[GGA-PBEsol] monoclinic CuAg₃In₄S₈ (space group Pm): mean separation ⟨d⟩ between silver and its 4 closest neighbors = 2.482 Å, mean separation ⟨d⟩ between copper and its 4 closest neighbors = 2.306 Å
[GGA-PBEsol] orthorhombic CuAgZn₄In₂Se₈ (space group Amm2): mean separation ⟨d⟩ between silver and its 4 closest neighbors = 2.567 Å
[GGA-PBE] monoclinic CuAg₂TeS₃I (space group Cm): mean separation ⟨d⟩ between silver and its 4 closest neighbors = 2.685 Å